First-principles data

transition-state theory on optB88-vdW//r2SCAN+rVV10 (no better than guessing on published processes) predicts that the initial uptake of tetrakis(dimethylamido)zirconium after the inhibitor bis(dimethylamino)dimethylsilane (100 Pa; a full layer wherever it stays) on bare W(110) versus amorphous SiO2 with 4.1 OH per nm² (precursor at 10 Pa) (remark: r2SCAN+rVV10 missed its lab check on sticking probabilities; first steps on ideal surfaces, not a film's selectivity; one patch of a glass that a learned potential made; the slab has a lower form; this approach missed its lab check on selectivity; uptake on SiO2 may be too high; uptake on W(110) may be too high) has a log10 of the uptake rate ratio of W(110) to SiO2 at 150 °C of -13.5, a log10 of the uptake rate ratio of W(110) to SiO2 at 250 °C of -11.3 and a log10 of the uptake rate ratio of W(110) to SiO2 at 350 °C of -9.8.